Computed values

According to LDA, a V_Sb× center in Ti5GaSb2 [I4/mcm, no. 140] (relative to the pure elements, supercell of 32 atoms) (remark: doubtful: it includes the strain energy of another functional's geometry) has a formation energy of 4.41 eV.
According to BEEF-vdW, a V_Mo× center (3-fold site) in Nb2MoAlC2 [P3m1, no. 156] (relative to the pure elements, supercell of 48 atoms) (remark: doubtful: it includes the strain energy of another functional's geometry) has a formation energy of 1.25 eV.
According to PBEsol, a neutral Sc-on-Zn antisite in MgSc2Zn [P4/mmm] (32-atom cell, from the pure elements) has a formation energy of 1.49 eV.
According to HSE06, a V_P× center in InGaAl2P4 [I-4, no. 82] (relative to the pure elements, supercell of 32 atoms) (remark: doubtful: it includes the strain energy of another functional's geometry) has a formation energy of 3.77 eV.